Relaxed structures from a DFT study of C on Si's site next to C on Si's site in SiC (F-43m)

They can include metastable forms and reference structures, such as a clean host or a free molecule. Learned potentials proposed many of the starting structures, and made any amorphous part.

A periodic cell (C130Si126, charge +2), relaxed in r2SCAN:
256
Lattice="-8.7134 8.7134 8.7134 8.7134 -8.7134 8.7134 8.7134 8.7134 -8.7134" pbc="T T T"
Si 8.722 6.576 -6.566
C 7.628 5.481 -5.476
C 7.619 9.802 -5.452
Si 8.716 4.372 -4.369
Si 6.538 6.547 -4.366
Si 10.894 6.53 -4.353
Si 6.521 10.899 -4.355
C 7.623 3.279 -3.28
C 9.805 5.445 -3.269
C 5.449 5.454 -3.276
C 7.621 7.631 -3.27
C 5.43 9.817 -3.268
Si 4.378 2.197 -2.191
Si 8.711 2.184 -2.185
Si 10.898 4.349 -2.178
Si 6.54 4.367 -2.187
Si 4.358 6.538 -2.184
Si 8.714 6.539 -2.18
Si 2.181 8.71 -2.179
Si 6.526 8.722 -2.179
Si 4.334 10.91 -2.172
C 3.301 1.119 -1.078
C 7.623 1.092 -1.093
C 11.976 1.087 -1.087
C 14.182 3.238 -1.08
C 1.091 3.266 -1.087
C 5.453 3.277 -1.091
C 9.801 3.268 -1.091
C 3.266 5.447 -1.091
C 11.986 5.436 -1.088
C 7.625 5.451 -1.092
C 1.09 7.623 -1.086
C 5.443 7.626 -1.091
C 3.265 9.803 -1.087
C 7.615 9.809 -1.089
C 5.423 11.998 -1.085
C 3.2 14.22 -1.075
Si 4.378 0.008 0.009
Si 8.709 0 0
Si 13.054 0.004 0.004
Si 15.262 2.144 0.022
Si 2.183 2.184 -0.021
Si 6.539 2.181 -0.005
Si 10.886 2.182 0.002
Si 13.073 4.346 0.007
Si -0.003 4.358 0.003
Si 4.353 4.357 -0.009
Si 8.713 4.359 -0.006
Si 2.179 6.535 0.003
Si 6.532 6.537 -0.007
Si -0.002 8.709 0.006
Si 4.358 8.713 0.002
Si 2.18 10.884 0.007
Si 6.525 10.896 0.005
Si 4.333 13.087 0.011
C 1.086 1.021 1.022
C 3.301 -1.078 1.119
C 7.623 -1.093 1.092
C 11.976 -1.088 1.088
C 5.454 1.094 1.095
C 9.8 1.093 1.094
C 14.143 1.093 1.094
C 3.258 3.26 1.091
C 7.625 3.269 1.087
C 11.971 3.274 1.099
C 1.084 5.445 1.091
C 5.44 5.444 1.086
C 9.799 5.448 1.087
C 3.271 7.625 1.096
C 7.621 7.625 1.087
C 1.09 9.802 1.092
C 5.446 9.8 1.097
C 3.263 11.981 1.094
C 1.078 14.168 1.088
Si 15.262 0.021 2.144
Si 4.378 -2.191 2.197
Si 8.711 -2.186 2.184
Si 2.183 -0.022 2.184
Si 6.539 -0.005 2.182
Si 10.886 0.001 2.183
Si -0.035 2.159 2.16
Si 4.353 2.174 2.175
Si 8.705 2.179 2.18
Si 13.056 2.186 2.187
Si 6.523 4.347 2.16
Si 2.17 4.355 2.172
Si 10.881 4.369 2.186
Si -0.008 6.536 2.181
Si 4.355 6.528 2.18
Si 8.71 6.537 2.162
Si 2.181 8.712 2.187
Si 6.54 8.709 2.183
Si 0.003 10.905 2.164
Si 4.361 10.888 2.188
Si 2.179 13.066 2.185
C 14.182 -1.08 3.239
C 1.087 3.241 3.242
C 7.623 -3.28 3.279
C 1.091 -1.087 3.266
C 5.453 -1.092 3.277
C 9.801 -1.092 3.268
C 3.258 1.091 3.261
C 7.625 1.086 3.269
C 11.971 1.098 3.274
C 5.441 3.265 3.266
C 9.796 3.284 3.284
C 14.14 3.278 3.278
C -1.1 5.445 3.27
C 3.26 5.442 3.265
C 7.615 5.44 3.255
C 11.933 5.462 3.313
C 1.084 7.624 3.267
C 5.461 7.62 3.285
C 9.797 7.626 3.256
C -1.091 9.814 3.255
C 3.279 9.797 3.281
C 7.632 9.763 3.305
C 1.089 11.984 3.265
C 5.456 11.964 3.283
C 3.271 14.154 3.271
Si 10.898 -2.178 4.349
Si 13.073 0.007 4.346
Si 6.523 2.16 4.347
Si -0.015 4.349 4.349
Si 4.336 4.345 4.346
Si 8.661 4.338 4.338
Si 6.516 6.487 4.339
Si -2.176 10.901 4.345
Si 8.716 -4.37 4.372
Si 6.54 -2.187 4.368
Si -0.003 0.003 4.359
Si 4.353 -0.009 4.357
Si 8.713 -0.007 4.359
Si 2.17 2.171 4.355
Si 10.881 2.185 4.369
Si 13.046 4.373 4.374
Si -2.191 6.539 4.364
Si 2.169 6.534 4.354
Si 10.823 6.569 4.393
Si -0.004 8.719 4.351
Si 4.368 8.704 4.376
Si 8.74 8.662 4.382
Si 2.181 10.888 4.361
Si 6.55 10.871 4.378
Si 4.364 13.058 4.366
C 9.805 -3.269 5.445
C 3.266 -1.092 5.447
C 11.986 -1.088 5.437
C 1.084 1.09 5.446
C 5.44 1.086 5.445
C 9.799 1.087 5.449
C -1.1 3.269 5.446
C 3.26 3.264 5.443
C 7.615 3.254 5.441
C 1.084 5.436 5.437
C 5.432 5.44 5.44
C -1.094 7.626 5.443
C 3.261 7.622 5.446
C -3.268 9.807 5.441
C 1.085 9.804 5.443
C 7.628 -5.476 5.481
C 5.449 -3.277 5.454
C 7.625 -1.092 5.451
C 11.933 3.312 5.463
C -3.29 5.459 5.46
C 5.506 9.755 5.48
C 3.283 11.963 5.452
C 9.608 5.565 5.565
C 7.752 7.435 5.573
C 8.449 6.265 6.265
Si 6.538 -4.367 6.547
Si 10.894 -4.353 6.53
Si 4.358 -2.184 6.538
Si 8.714 -2.181 6.54
Si 2.179 0.003 6.535
Si 6.532 -0.007 6.538
Si -0.008 2.181 6.537
Si 4.355 2.179 6.528
Si 8.71 2.161 6.537
Si 6.516 4.339 6.487
Si -2.191 4.364 6.539
Si 2.169 4.353 6.535
Si -0.007 6.532 6.532
Si 4.334 6.532 6.533
Si -2.178 8.716 6.532
Si 2.17 8.714 6.535
Si 4.376 10.869 6.547
Si 8.722 -6.566 6.577
Si 10.823 4.392 6.569
Si -4.378 6.552 6.553
Si 6.583 8.636 6.59
Si -6.563 8.797 6.585
C 7.752 5.573 7.435
C 7.621 -3.27 7.632
C 1.09 -1.086 7.624
C 5.443 -1.092 7.627
C 3.271 1.096 7.625
C 7.621 1.086 7.626
C 1.084 3.267 7.625
C 5.461 3.285 7.62
C 9.797 3.255 7.627
C -1.094 5.442 7.627
C 3.261 5.445 7.622
C -3.27 7.628 7.628
C 1.084 7.622 7.623
C 5.424 7.62 7.621
C 7.729 9.67 7.749
C -7.637 8.044 8.044
Si 6.583 6.59 8.636
Si 2.181 -2.179 8.71
Si 6.526 -2.179 8.722
Si -0.002 0.005 8.71
Si 4.358 0.002 8.714
Si 2.181 2.186 8.712
Si 6.54 2.182 8.71
Si -0.004 4.351 8.719
Si 4.368 4.375 8.705
Si 8.739 4.381 8.662
Si -2.178 6.532 8.717
Si 2.17 6.535 8.715
C 8.599 8.665 8.666
Si -6.564 6.585 8.797
C 7.729 7.748 9.67
C 7.619 -5.452 9.802
C 5.43 -3.268 9.817
C 3.265 -1.087 9.803
C 7.615 -1.089 9.81
C 1.09 1.092 9.802
C 5.446 1.097 9.8
C -1.091 3.255 9.815
C 3.279 3.28 9.798
C 7.632 3.305 9.763
C -3.268 5.441 9.807
C 1.085 5.443 9.804
C 5.506 5.479 9.756
Si 6.521 -4.355 10.9
Si 4.334 -2.173 10.911
Si 2.18 0.006 10.884
Si 6.525 0.004 10.897
Si 0.003 2.164 10.906
Si 4.361 2.187 10.888
Si -2.176 4.344 10.902
Si 2.181 4.36 10.889
Si 6.55 4.377 10.872
Si 4.376 6.547 10.869
C 5.423 -1.086 11.999
C 3.263 1.094 11.982
C 1.089 3.265 11.985
C 5.456 3.283 11.965
C 3.283 5.452 11.964
Si 4.333 0.01 13.087
Si 2.179 2.184 13.067
Si 4.364 4.365 13.059
C 3.2 -1.076 14.22
C 1.078 1.088 14.168
C 3.271 3.271 14.154

A periodic cell (C130Si126, charge +1, net moment 1 μB), relaxed in r2SCAN:
256
Lattice="-8.7134 8.7134 8.7134 8.7134 -8.7134 8.7134 8.7134 8.7134 -8.7134" pbc="T T T"
C 7.757 7.752 -7.746
Si 8.727 6.576 -6.567
Si 6.57 8.732 -6.57
C 7.632 5.475 -5.472
C 5.474 7.633 -5.474
Si 8.716 4.369 -4.368
Si 6.541 6.544 -4.366
Si 10.892 6.533 -4.356
Si 6.525 10.899 -4.353
C 7.623 3.276 -3.277
C 9.806 5.443 -3.267
C 5.449 5.451 -3.276
C 7.621 7.629 -3.267
C 5.431 9.816 -3.266
Si 4.36 2.187 -2.181
Si 10.9 4.347 -2.178
Si 6.535 4.362 -2.184
Si 4.358 6.535 -2.183
Si 8.714 6.537 -2.18
Si 2.182 8.709 -2.181
Si 6.528 8.72 -2.179
Si 4.336 10.909 -2.173
C 3.277 1.107 -1.082
C 11.983 1.086 -1.087
C 1.09 3.27 -1.088
C 5.447 3.272 -1.091
C 9.802 3.265 -1.091
C 3.266 5.446 -1.091
C 7.624 5.447 -1.091
C 11.988 5.435 -1.088
C 1.091 7.623 -1.088
C 5.443 7.625 -1.091
C 3.265 9.802 -1.087
C 7.617 9.808 -1.089
C 5.427 11.995 -1.085
C 3.211 14.203 -1.081
C 0.018 0.027 0.028
Si 4.356 0.004 0.005
Si 8.709 0 0.001
Si 13.069 0.004 0.004
Si 2.147 2.157 -0.006
Si 6.533 2.177 -0.005
Si 10.891 2.18 0.001
Si 4.343 4.347 -0.005
Si 13.079 4.344 0.006
Si -0.004 4.357 0.004
Si 8.713 4.355 -0.006
Si 2.179 6.534 0.003
Si 6.53 6.533 -0.006
Si -0.001 8.709 0.004
Si 4.358 8.712 0.002
Si 2.18 10.884 0.006
Si 6.526 10.895 0.004
Si 4.333 13.085 0.005
C 0.983 1.005 1.006
C 3.277 -1.082 1.107
C 11.983 -1.087 1.087
C 5.446 1.09 1.091
C 9.802 1.093 1.093
C 14.156 1.092 1.093
C -1.095 3.271 1.096
C 3.244 3.25 1.089
C 7.623 3.265 1.085
C 11.976 3.271 1.097
C 1.085 5.447 1.091
C 5.436 5.44 1.085
C 9.801 5.445 1.086
C -1.096 7.624 1.095
C 3.272 7.624 1.097
C 7.621 7.622 1.086
C 1.091 9.801 1.093
C 5.448 9.798 1.096
C 3.264 11.979 1.093
C 1.082 14.163 1.085
Si 4.36 -2.182 2.188
Si 2.147 -0.006 2.158
Si 6.533 -0.005 2.177
Si 10.891 0.001 2.18
Si -0.02 2.16 2.16
Si 4.343 2.171 2.172
Si 8.706 2.178 2.179
Si 13.066 2.183 2.184
Si 6.521 4.344 2.161
Si 2.167 4.351 2.175
Si 10.884 4.365 2.184
Si -0.005 6.536 2.182
Si 4.356 6.527 2.182
Si 8.71 6.533 2.163
Si 2.183 8.712 2.188
Si 6.542 8.708 2.183
Si 0.004 10.905 2.165
Si 4.362 10.888 2.187
Si -2.161 13.09 2.159
Si 2.177 13.068 2.18
C 7.623 -3.278 3.276
C 1.089 -1.088 3.271
C 5.447 -1.092 3.273
C 9.802 -1.092 3.266
C -1.095 1.095 3.272
C 3.244 1.088 3.251
C 7.623 1.084 3.266
C 11.976 1.096 3.271
C 1.082 3.252 3.252
C 5.438 3.262 3.263
C 9.797 3.282 3.282
C 14.143 3.278 3.278
C -1.098 5.448 3.272
C 3.26 5.443 3.265
C 7.615 5.436 3.252
C 11.936 5.458 3.307
C 1.087 7.625 3.269
C 5.464 7.618 3.285
C 9.798 7.624 3.254
C -1.092 9.813 3.257
C 3.283 9.796 3.283
C 7.633 9.763 3.302
C 1.091 11.982 3.267
C 5.456 11.965 3.282
C 3.268 14.153 3.27
Si 10.9 -2.179 4.348
Si 4.343 -0.006 4.348
Si 13.079 0.005 4.345
Si 6.521 2.16 4.344
Si 4.338 4.346 4.346
Si 8.665 4.34 4.341
Si 6.524 6.489 4.345
Si -2.18 10.899 4.349
Si 8.716 -4.369 4.369
Si 6.535 -2.184 4.362
Si -0.004 0.003 4.358
Si 8.713 -0.007 4.356
Si 2.167 2.174 4.352
Si 10.884 2.183 4.365
Si -0.008 4.351 4.351
Si 13.05 4.37 4.371
Si -2.189 6.538 4.363
Si 2.173 6.535 4.357
Si 10.829 6.565 4.391
Si -0.003 8.718 4.353
Si 4.378 8.705 4.38
Si 8.74 8.661 4.384
Si 2.184 10.888 4.361
Si 6.553 10.872 4.377
Si 4.363 13.06 4.363
C 9.806 -3.268 5.443
C 3.266 -1.092 5.447
C 7.624 -1.092 5.448
C 11.988 -1.089 5.436
C 1.085 1.09 5.448
C 5.436 1.085 5.44
C 9.801 1.085 5.445
C -1.098 3.271 5.449
C 3.26 3.265 5.443
C 7.615 3.251 5.436
C 1.086 5.442 5.442
C 5.433 5.437 5.438
C -1.094 7.627 5.445
C 3.268 7.622 5.448
C -3.274 9.805 5.444
C 1.088 9.803 5.445
C 7.632 -5.473 5.476
C 5.449 -3.276 5.452
C 11.936 3.307 5.458
C -3.286 5.456 5.457
C 5.516 9.755 5.484
C 3.286 11.962 5.453
C 9.613 5.559 5.56
C 7.749 7.431 5.563
C 8.466 6.277 6.278
Si 6.541 -4.367 6.544
Si 10.892 -4.356 6.533
Si 4.358 -2.183 6.536
Si 8.714 -2.18 6.537
Si 2.179 0.003 6.534
Si 6.53 -0.006 6.533
Si -0.005 2.181 6.536
Si 4.356 2.181 6.527
Si 8.71 2.163 6.534
Si 6.524 4.344 6.489
Si -2.189 4.363 6.539
Si 2.173 4.356 6.535
Si -4.38 6.547 6.547
Si -0.005 6.534 6.534
Si 4.348 6.535 6.536
Si -2.183 8.715 6.534
Si 2.175 8.714 6.537
Si -0.002 10.895 6.53
Si 4.385 10.868 6.547
Si 8.727 -6.568 6.576
Si 10.829 4.39 6.565
Si 6.615 8.643 6.605
Si -6.578 8.755 6.584
C 7.749 5.563 7.432
C 5.474 -5.475 7.634
C 7.621 -3.268 7.63
C 1.091 -1.088 7.624
C 5.443 -1.091 7.625
C 3.272 1.096 7.625
C 7.621 1.085 7.623
C 1.087 3.269 7.626
C 5.464 3.285 7.618
C 9.798 3.253 7.624
C -1.094 5.444 7.628
C 3.268 5.448 7.623
C -3.276 7.626 7.627
C 1.087 7.624 7.624
C 5.439 7.623 7.623
C -1.092 9.804 7.621
C 7.757 -7.747 7.753
C -7.647 7.916 7.917
Si 6.615 6.605 8.643
Si 6.57 -6.571 8.733
Si 2.182 -2.181 8.71
Si 6.528 -2.179 8.72
Si -0.001 0.003 8.71
Si 4.358 0.002 8.713
Si 2.183 2.188 8.712
Si 6.542 2.183 8.708
Si -0.003 4.353 8.719
Si 4.378 4.379 8.705
Si 8.74 4.384 8.662
Si -2.183 6.534 8.715
Si 2.175 6.536 8.714
Si -6.578 6.584 8.755
C 5.431 -3.267 9.816
C 3.265 -1.088 9.802
C 1.091 1.092 9.801
C 5.448 1.096 9.799
C -1.092 3.257 9.814
C 3.283 3.282 9.796
C 7.633 3.302 9.764
C -3.274 5.443 9.806
C 1.088 5.445 9.803
C 5.516 5.483 9.755
C -1.092 7.621 9.804
Si 6.525 -4.354 10.899
Si 4.336 -2.174 10.909
Si 2.18 0.005 10.885
Si 6.527 0.003 10.896
Si 0.004 2.165 10.905
Si 4.362 2.186 10.889
Si -2.18 4.348 10.899
Si 2.184 4.361 10.888
Si -0.002 6.529 10.895
Si 4.385 6.547 10.868
C 5.427 -1.086 11.995
C 3.264 1.093 11.98
C 1.091 3.266 11.982
C 5.456 3.281 11.965
C 3.286 5.452 11.962
Si 4.333 0.005 13.086
Si 2.177 2.179 13.069
Si 4.363 4.362 13.061
C 3.211 -1.082 14.203
C 1.082 1.085 14.163
C 3.268 3.27 14.154

A periodic cell (C130Si126), relaxed in r2SCAN:
256
Lattice="-8.7134 8.7134 8.7134 8.7134 -8.7134 8.7134 8.7134 8.7134 -8.7134" pbc="T T T"
Si 6.585 8.73 -6.585
C 5.479 7.631 -5.48
Si 4.36 4.36 -4.36
Si 8.715 4.372 -4.372
Si 6.544 6.542 -4.37
Si 4.373 8.717 -4.373
C 3.269 3.272 -3.27
C 7.623 3.276 -3.277
C 11.987 3.263 -3.263
C 9.803 5.446 -3.269
C 5.45 5.451 -3.276
C 3.277 7.626 -3.278
C 7.625 7.626 -3.269
C 5.447 9.805 -3.269
C 3.262 11.987 -3.262
Si 8.712 2.183 -2.182
Si 13.081 2.172 -2.171
Si 6.522 4.347 -2.184
Si 2.178 4.357 -2.179
Si 10.894 4.355 -2.178
Si 4.359 6.536 -2.182
Si 8.71 6.531 -2.179
Si 2.182 8.714 -2.182
Si 6.535 8.714 -2.179
Si 4.354 10.895 -2.178
Si 2.171 13.081 -2.172
C 11.981 1.09 -1.086
C 5.417 3.241 -1.096
C 1.089 3.275 -1.089
C 9.802 3.269 -1.089
C 3.266 5.447 -1.092
C 7.615 5.438 -1.09
C 1.089 7.626 -1.089
C 5.446 7.625 -1.089
C 9.802 7.62 -1.089
C 3.27 9.803 -1.087
C 1.089 11.981 -1.089
C 3.243 14.181 -1.081
Si 2.127 2.113 -0.051
Si 8.712 0 0
Si 13.073 0.001 0
Si 6.523 2.172 -0.007
Si 10.891 2.183 0.004
Si 4.337 4.336 -0.009
Si -0.001 4.357 0.001
Si 8.71 4.355 0
Si 2.178 6.536 0
Si 6.528 6.529 0
Si -0.005 8.714 0.004
Si 4.361 8.714 0.004
Si 2.179 10.892 0.001
Si 0.006 13.081 -0.006
C -0.943 16.459 0.943
C 0.971 0.976 0.96
C 3.268 -1.092 1.09
C 11.982 -1.088 1.088
C 5.416 1.083 1.06
C 9.801 1.092 1.091
C 14.161 1.092 1.089
C 3.235 3.218 1.058
C -1.092 3.272 1.092
C 7.616 3.263 1.085
C 11.981 3.276 1.099
C 1.086 5.447 1.088
C 5.433 5.432 1.084
C 9.8 5.446 1.091
C -1.1 7.626 1.1
C 3.268 7.625 1.09
C 7.623 7.621 1.09
C 1.09 9.803 1.092
C 5.454 9.802 1.099
C -1.084 11.987 1.084
C 3.269 11.981 1.092
C 1.097 14.181 1.066
Si 2.14 -0.013 2.136
Si -0.015 2.143 2.137
Si 0.022 15.292 2.129
Si 8.713 -2.184 2.184
Si 6.521 -0.003 2.165
Si 10.892 0.001 2.178
Si 4.339 2.166 2.161
Si 8.709 2.182 2.179
Si 13.072 2.182 2.181
Si 2.169 4.336 2.16
Si -2.183 4.36 2.182
Si 6.528 4.351 2.175
Si 10.889 4.372 2.194
Si -0.004 6.536 2.182
Si 4.354 6.53 2.176
Si 8.712 6.535 2.181
Si -2.195 8.717 2.195
Si 2.182 8.714 2.183
Si 6.548 8.711 2.192
Si 0 10.895 2.177
Si 4.362 10.892 2.185
Si -2.169 13.083 2.169
Si 2.181 13.081 2.168
C 3.238 1.083 3.239
C 1.081 3.241 3.239
C -1.079 14.19 3.234
C 3.27 -3.269 3.269
C 7.629 -3.281 3.28
C 11.989 -3.263 3.263
C 1.091 -1.088 3.265
C 5.444 -1.092 3.266
C 9.802 -1.089 3.267
C -1.089 1.092 3.265
C 7.614 1.089 3.259
C 11.982 1.091 3.266
C -3.274 3.276 3.274
C 5.434 3.259 3.257
C 9.799 3.275 3.275
C 3.262 5.432 3.255
C 7.62 5.444 3.267
C -1.098 5.451 3.272
C -3.302 7.631 3.302
C 1.089 7.625 3.269
C 5.447 7.621 3.269
C -1.092 9.805 3.269
C 3.276 9.802 3.277
C -3.262 11.99 3.262
C 1.091 11.989 3.26
Si 4.343 -0.003 4.343
Si 2.17 2.172 4.346
Si -0.006 4.347 4.344
Si 8.722 -4.377 4.376
Si 2.179 -2.178 4.354
Si 6.537 -2.183 4.359
Si 10.895 -2.177 4.353
Si 0 0.001 4.353
Si 8.709 0 4.352
Si -2.181 2.182 4.354
Si 6.528 2.178 4.351
Si 10.891 2.181 4.359
Si -4.367 4.37 4.367
Si 4.353 4.351 4.351
Si 8.71 4.368 4.367
Si -2.193 6.542 4.366
Si 2.178 6.529 4.351
Si 6.535 6.534 4.358
Si -4.408 8.73 4.407
Si -0.001 8.714 4.358
Si 4.37 8.711 4.37
Si -2.181 10.896 4.354
Si 2.181 10.895 4.357
C 9.805 -3.267 5.447
C 3.268 -1.092 5.445
C 7.622 -1.089 5.445
C 1.085 1.09 5.445
C 5.436 1.089 5.437
C 9.8 1.089 5.443
C -1.1 3.276 5.445
C 3.262 3.263 5.439
C 7.621 3.268 5.444
C 1.088 5.438 5.437
C 5.444 5.444 5.443
C -1.092 7.626 5.448
C 3.268 7.621 5.445
C 7.623 7.622 5.445
C -3.271 9.806 5.447
C 1.089 9.805 5.445
C 5.457 -3.281 5.451
C -3.302 5.477 5.457
C 9.794 5.468 5.47
C 5.474 9.796 5.475
C -5.593 7.746 5.593
Si 6.553 -4.377 6.544
Si 4.362 -2.184 6.535
Si 8.713 -2.177 6.535
Si 2.177 0 6.535
Si 6.53 0 6.531
Si -0.005 2.183 6.535
Si 4.356 2.182 6.532
Si 8.712 2.179 6.534
Si -2.195 4.372 6.538
Si 2.178 4.355 6.532
Si 6.545 4.368 6.532
Si -0.002 6.531 6.532
Si 4.359 6.535 6.534
Si -2.183 8.715 6.535
Si 2.178 8.713 6.536
Si -4.399 10.857 6.521
Si -4.407 6.579 6.558
Si 8.731 6.6 6.554
C -6.577 8.748 6.576
Si 6.577 8.7 6.573
C -5.576 9.689 7.507
C 5.474 -5.472 7.632
C 3.276 -3.276 7.625
C 7.624 -3.267 7.627
C 5.444 -1.089 7.624
C -1.091 1.092 7.625
C 3.268 1.092 7.624
C 7.621 1.089 7.623
C -3.275 3.275 7.627
C 1.089 3.269 7.624
C 5.452 3.275 7.622
C -1.091 5.446 7.626
C 3.268 5.446 7.623
C 7.647 5.468 7.616
C -3.271 7.626 7.627
C 1.089 7.62 7.624
C 5.448 7.626 7.622
C -7.625 7.827 7.624
C -1.091 9.804 7.621
C 7.753 -7.738 7.742
Si 6.576 -6.57 8.728
Si 4.369 -4.366 8.719
Si 2.181 -2.182 8.715
Si 6.531 -2.177 8.717
Si 0 0 8.714
Si 4.355 0.001 8.714
Si -2.179 2.182 8.717
Si 2.182 2.183 8.714
Si 6.536 2.181 8.713
Si -4.368 4.368 8.716
Si -0.001 4.355 8.717
Si 4.372 4.372 8.711
Si -2.182 6.535 8.714
Si 2.179 6.531 8.717
Si -6.554 6.6 8.695
Si 6.584 6.579 8.691
C -8.673 8.748 8.672
Si -4.4 8.7 8.676
C 5.441 -3.263 9.811
C 3.265 -1.088 9.804
C 1.092 1.09 9.804
C 5.444 1.091 9.805
C -1.085 3.263 9.81
C 3.277 3.276 9.803
C -3.267 5.444 9.806
C 1.089 5.438 9.812
C 5.479 5.477 9.792
C -1.091 7.621 9.804
Si 4.346 -2.171 10.906
Si 2.177 0.001 10.895
Si 0.007 2.172 10.903
Si 4.358 2.182 10.894
Si 2.183 4.347 10.905
Si -2.176 4.351 10.898
Si -4.358 6.534 10.891
Si 4.37 6.542 10.882
C 3.256 -3.237 12.014
C 1.086 -1.088 11.984
C -1.061 1.083 12.01
C 3.266 1.092 11.983
C 1.096 3.241 12.01
C -3.257 3.259 11.992
Si 2.155 -2.135 13.12
Si 0.037 -0.013 13.113
Si 2.192 2.143 13.111
Si -2.162 2.166 13.087
Si -4.351 4.351 13.073
C -1.058 3.218 14.191
C 1.206 0.976 14.289
Si 0.051 2.113 15.3
